Simulation summary

Formula	Symmetry	Case	Functional	Remark	Result
monoclinic Zr5Ti7O24	Pc, monoclinic	V_O, Wyckoff site 2a, x = 0.06, y = 0.34, z = 0.33	r2SCAN with HSE06 band edges	further charges may be stable	0–0 transition energy for hole capture starting from charge state +1 3.61 eV; d_FC (hole capture, initial charge state +1) 0.91 eV; mean energy of the phonons coupled to hole capture by a centre of charge +1 67 meV; HR factor S, lower limit (h⁺ capture, charge state +1) 13.5; classical barrier ΔE_b for non-radiative hole capture in the +1 charge state 2.02 eV; emission peak energy for radiative hole capture in charge state +1 2.70 eV
(011)-oriented orthorhombic Mo2Ir3B5 surface	Imm2, orthorhombic	Mo termination above B, Ir, B, Mo and B and, on the other side, Ir termination above B, B, Ir and B	r2SCAN	-	averaged surface energy E_surf 3.23 J/m^2; mean tensile surface stress averaged over in-plane directions 0.8 N/m